Calculated properties

Task: estimate the PBE result for ordered AlP0.5As0.5 (11-20) (R-3m) (film 12.7 angstroms in thickness).
Answer: N(E) within ~0.2 eV of EF 0.339 states/eV per atom

Task: estimate the PBEsol result for Ge.
Answer: VRH Poisson's ratio 0.213, speed of sound (longitudinal, polycrystalline) 5.008 km/s, polycrystalline transverse sound velocity 3.026 km/s and ΘD (elastic) 351.2 K
As measured, it has a Poisson's ratio of 0.278 (close to -s12/s11, cube-axis value), a longitudinal speed of sound of 5400 m/s, a transverse speed of sound of 3.207 km/s (cubic, 0 K) and a Debye temperature of 378 K (diamond).

Q: What does PBEsol give for intermetallic Cu2Al3 (10-10) (P-3m1) (film 3.6 angstroms in thickness) (remark: doubtful: it includes the strain energy of another functional's geometry)?
A: The γ_surf is 1.70 J/m².

Task: estimate the r2SCAN result for GeN8Si4Sn (Pm).
Answer: average bond length from Ge to its 4 closest atoms 1.863 Å and average bond length from Si to its 4 closest atoms 1.746 Å